Simulation summary

- Y₈BiSb₃Te₄ (R-3m): r²SCAN+rVV10 ε_2^inter(0.5 eV) 3.0, ε_2^inter(0.75 eV) 1.4, ε_2^inter(1 eV) 0.77, ε_2^inter(1.25 eV) 0.64, ε_2^inter(1.5 eV) 2.2, ε_2^inter(2 eV) 4.7
- MgNiCuIn (F-43m): r²SCAN plasma frequency 7.27 eV, r.m.s. Fermi speed 9.17 ×10⁵ m/s, ρλ 8.56 ×10⁻¹⁶ Ω m²